Calculated properties

AgCuPS4 (I-4), +1.5% isotropic strain within the (001) plane by MACE-MPA-0 (machine-learned potential) → volume 22 Å³/atom
Hf4SnS6Se4 (P3m1), at 0.5 gigapascals by rev-vdW-DF2 → volume 23 Å³/atom
CaCe3Se4 (Cmmm) by HSE06 (remark: doubtful: the reference from which the result counts may be unsound) → formation energy -2.4 eV/atom
Cs2NiTeO6 (P-3m1) by HSE06 → formation energy -1.2 eV/atom
MgLa2O4 (Cmce) by r2SCAN → hole mass (harmonic mean over directions) 1.839 m_e
V6CrRu (Cmmm), at 10 gigapascals by SevenNet-l3i5 (machine-learned potential) → volume 13 Å³/atom
InAlCl6 (C2), uniaxially strained by +1% along [100] by DD-PBE0 → computed smallest direct gap 6.700 eV, median energy of the optical transitions 12.50 eV
CaMg2La (Fm-3m) by LDA → computed band gap 0.0 eV